Task: estimate the LAK on r2SCAN geometries result for the F-43m phase of SiGe with Mn-for-Si substitution at 6.25% of the Si positions (doping level 1.5×10²¹ cm⁻³) (long-range-ordered alloy, regularly spaced neutral dopants, constrained to the pristine r2SCAN cell, no SO coupling) (remark: not checked against measurements; its carriers are neither clearly free nor bound; the valence band edge is ill-defined).
Answer: calculated ε̄_d(maj) − EV of the in-gap Mn d level, majority spin 0.050 eV, calculated bottom edge of the Mn d level (majority spin) in the gap relative to the VBM -0.10 eV, calculated top of the majority-spin-channel Mn d defect band in the gap, referenced to the VBM 0.24 eV, filling of the majority-spin manganese d level in the gap 73 % and share on Mn of the majority-spin Mn d level in the gap 28 %